Calculated properties

We ran r²SCAN on the (110) surface of Ti4MoNi3 [P4/mmm] (no spin) and found that its surface energy is 2.11 J/m2. When the (001) surface of FeCo3 [Immm] (another cut) is calculated with r²SCAN, the surface energy is 2.55 J/m2. We ran r²SCAN on the (130) surface of Ti8AlC4 [I4/m] and found that its surface energy is 2.28 J/m2. When the VCr₂MnTe₆(0001) surface [P3̄1c] is calculated with r²SCAN, the surface energy is 0.50 J/m2. When the TcW₄(011̄8) surface [R3̄m] is calculated with r²SCAN, the surface energy is 3.51 J/m2. We ran r2SCAN+rVV10 on the LaCa₃Sb₃(022̄1) surface [R3c] and found that its surface energy is 0.84 J/m2. We ran r²SCAN on the lithium sulfide(101̄1) surface [P3̄m1] (remark: perhaps lowered by a distortion) and found that its surface energy is 0.27 J/m2. We ran r²SCAN on the NbCu₂SbO₆(111) surface [C2/m] (remark: may be polar) and found that its surface energy is 0.76 J/m2. We ran r²SCAN on the ReW(111) surface [Fd3̄m] and found that its surface energy is 3.41 J/m2. When the HfSc₃H₈(101̄4) surface [R3̄m] is calculated with r²SCAN, the surface energy is 1.09 J/m2. When the (13-41) surface of Sr4RuO6 [R-3c] is calculated with r²SCAN (remark: may be polar), the surface energy is 1.15 J/m2. We ran r²SCAN on the Mn₄CsSbS₃(010) surface [Cmcm] and found that its surface energy is 0.13 J/m2. When the (111) surface of Si17As12 [F-43m] is calculated with r²SCAN, the surface energy is 0.44 J/m2. When the (11-20) surface of Mn2Co3 [R-3m] is calculated with r²SCAN, the surface energy is 2.04 J/m2. When the TiGe₂O₆(100) surface [C2/c] is calculated with r²SCAN, the surface energy is 0.66 J/m2. We ran r²SCAN on the (101) surface of Cr2B [I4/mcm] (no spin) and found that its surface energy is 3.67 J/m2. We ran r2SCAN+rVV10 on the (112) surface of Fe3CrC2O4F12 [Cm] (remark: may be polar) and found that its surface energy is 0.66 J/m2. We ran r²SCAN on the (10-1) surface of MgAl2Se4 [Pm] and found that its surface energy is 0.40 J/m2. When the K₁₄Se₃P₄O₁₆(112) surface [P1] is calculated with r²SCAN (remark: perhaps lowered by a distortion), the surface energy is 0.29 J/m2. When the Zr₂CN₄(101̄0) surface [P6₃/mmc] (another cut) is calculated with r²SCAN (remark: may be polar), the surface energy is 1.96 J/m2. When the Al₂Ge₂O₇(101) surface [P2/m] is calculated with r²SCAN, the surface energy is 1.25 J/m2. When the (105) surface of PaCo2 [I41/amd] is calculated with r²SCAN, the surface energy is 1.19 J/m2. When the AlScZn₂S₅(0001) surface [R3m] is calculated with r2SCAN+rVV10, the surface energy is 0.59 J/m2. We ran r²SCAN on the InPdCoSc(100) surface [P4/nmm] and found that its surface energy is 1.51 J/m2.